Calculated properties

1. PtY$_{8}$P$_{3}$Se$_{4}$ [R$\bar{3}$m, no. 166]: r2SCAN meta-GGA CIELAB lightness L* 54, a* coordinate in CIELAB color space -3, yellowness (b*) -11, CIELAB chroma C* 11
2. Ca2YGa4 [Immm]: r2SCAN meta-GGA CIELAB lightness L* 77, a* coordinate in CIELAB color space -2, yellowness (b*) 6, CIELAB chroma C* 7
3. Ba2Ni2Ga [C2/c]: r2SCAN meta-GGA CIELAB lightness L* 77, a* coordinate in CIELAB color space 1, yellowness (b*) 1, CIELAB chroma C* 1
4. Sn$_{7}$Ni$_{2}$La$_{3}$ [Cmmm, no. 65]: r2SCAN meta-GGA CIELAB lightness L* 78, a* coordinate in CIELAB color space 2, yellowness (b*) -1, CIELAB chroma C* 2
5. AlCo$_{2}$ [Cmmm, no. 65]: r2SCAN meta-GGA CIELAB lightness L* 77, a* coordinate in CIELAB color space 6, yellowness (b*) 3, CIELAB chroma C* 7
6. Ga$_{2}$Ra [P6/mmm, no. 191]: r2SCAN meta-GGA CIELAB lightness L* 69, a* coordinate in CIELAB color space -1, yellowness (b*) -9, CIELAB chroma C* 10
7. EuIn2P2 [P6_3/mmc]: r2SCAN+rVV10 CIELAB lightness L* 66, a* coordinate in CIELAB color space -1, yellowness (b*) -10, CIELAB chroma C* 10
8. Bi$_{2}$Au$_{2}$Mg$_{5}$ [Cmce, no. 64]: r2SCAN meta-GGA CIELAB lightness L* 87, a* coordinate in CIELAB color space -2, yellowness (b*) 0.00, CIELAB chroma C* 2
9. ZnNi$_{12}$B$_{5}$ [Immm, no. 71]: r2SCAN meta-GGA CIELAB lightness L* 82, a* coordinate in CIELAB color space 0.00, yellowness (b*) 2, CIELAB chroma C* 2
10. Rh$_{3}$RuLa$_{2}$Si$_{4}$ [P$\bar{4}$m2, no. 115]: r2SCAN meta-GGA CIELAB lightness L* 72, a* coordinate in CIELAB color space 1, yellowness (b*) 2, CIELAB chroma C* 2
11. Cu$_{4}$NiMg$_{5}$ [P4/mmm, no. 123]: r2SCAN meta-GGA CIELAB lightness L* 89, a* coordinate in CIELAB color space -2, yellowness (b*) 0.00, CIELAB chroma C* 2
12. Au$_{5}$AgPd$_{2}$ [Pbam, no. 55]: r2SCAN meta-GGA CIELAB lightness L* 78, a* coordinate in CIELAB color space 7, yellowness (b*) 1, CIELAB chroma C* 7
13. SnNi$_{2}$Ba [R$\bar{3}$m, no. 166]: r2SCAN meta-GGA CIELAB lightness L* 75, a* coordinate in CIELAB color space -2, yellowness (b*) 5, CIELAB chroma C* 6
14. NbNi2Ru [P4/mmm]: r2SCAN meta-GGA CIELAB lightness L* 85, a* coordinate in CIELAB color space 2, yellowness (b*) 3, CIELAB chroma C* 3
15. InRu$_{4}$Sb$_{12}$ [Im$\bar{3}$, no. 204]: r2SCAN meta-GGA CIELAB lightness L* 76, a* coordinate in CIELAB color space 0.00, yellowness (b*) -5, CIELAB chroma C* 5
16. Zn$_{2}$CuCa [R3m, no. 160]: r2SCAN meta-GGA CIELAB lightness L* 83, a* coordinate in CIELAB color space 2, yellowness (b*) 1, CIELAB chroma C* 2
17. SnY$_{2}$LaC [P4/mmm, no. 123]: r2SCAN meta-GGA CIELAB lightness L* 70, a* coordinate in CIELAB color space -2, yellowness (b*) 1, CIELAB chroma C* 2
18. In$_{5}$IrCa [P4/mmm, no. 123]: r2SCAN meta-GGA CIELAB lightness L* 83, a* coordinate in CIELAB color space -1, yellowness (b*) 1, CIELAB chroma C* 1
19. Fe6CoRh [Cmmm]: r2SCAN meta-GGA CIELAB lightness L* 79, a* coordinate in CIELAB color space -1, yellowness (b*) 1, CIELAB chroma C* 1
20. GaCrTiC [P$\bar{6}$m2, no. 187]: r2SCAN meta-GGA CIELAB lightness L* 77, a* coordinate in CIELAB color space -1, yellowness (b*) 6, CIELAB chroma C* 6
21. Bi$_{2}$Pd$_{4}$Sr$_{3}$ [C2/m, no. 12]: r2SCAN+rVV10 CIELAB lightness L* 75, a* coordinate in CIELAB color space 2, yellowness (b*) 8, CIELAB chroma C* 8
22. Sn$_{2}$Ga$_{2}$Y$_{5}$ [Cmce, no. 64]: r2SCAN meta-GGA CIELAB lightness L* 71, a* coordinate in CIELAB color space 5, yellowness (b*) 7, CIELAB chroma C* 8
23. SrBaSb [F$\bar{4}$3m, no. 216]: r2SCAN+rVV10 CIELAB lightness L* 56, a* coordinate in CIELAB color space 2, yellowness (b*) -12, CIELAB chroma C* 12
24. Ni$_{4}$Sr$_{2}$GeP$_{3}$ [P4mm, no. 99]: r2SCAN meta-GGA CIELAB lightness L* 73, a* coordinate in CIELAB color space 4, yellowness (b*) 15, CIELAB chroma C* 15
25. W$_{2}$P$_{3}$ [C2/m, no. 12]: r2SCAN meta-GGA CIELAB lightness L* 72, a* coordinate in CIELAB color space 0.00, yellowness (b*) 4, CIELAB chroma C* 4
26. GaRu$_{5}$Ti$_{4}$ [P4/mmm, no. 123]: r2SCAN meta-GGA CIELAB lightness L* 81, a* coordinate in CIELAB color space -1, yellowness (b*) -2, CIELAB chroma C* 2
27. Nb4WMo5 [P4/mmm]: r2SCAN meta-GGA CIELAB lightness L* 79, a* coordinate in CIELAB color space 2, yellowness (b*) -1, CIELAB chroma C* 2
28. Sc4SiTeSe2 [P2/m]: r2SCAN meta-GGA CIELAB lightness L* 67, a* coordinate in CIELAB color space 1, yellowness (b*) 9, CIELAB chroma C* 9
29. Bi$_{2}$AgBa$_{3}$O$_{9}$ [P$\bar{3}$m1, no. 164]: r2SCAN meta-GGA CIELAB lightness L* 55, a* coordinate in CIELAB color space 1, yellowness (b*) -2, CIELAB chroma C* 2
30. IrRuO$_{4}$ [Cmmm, no. 65]: r2SCAN meta-GGA CIELAB lightness L* 57, a* coordinate in CIELAB color space 20, yellowness (b*) 12, CIELAB chroma C* 24
31. InAgMg [I4mm, no. 107]: r2SCAN meta-GGA CIELAB lightness L* 88, a* coordinate in CIELAB color space 0.00, yellowness (b*) -5, CIELAB chroma C* 5
32. Sr2MgGa3 [Fmmm]: r2SCAN meta-GGA CIELAB lightness L* 78, a* coordinate in CIELAB color space 6, yellowness (b*) 7, CIELAB chroma C* 9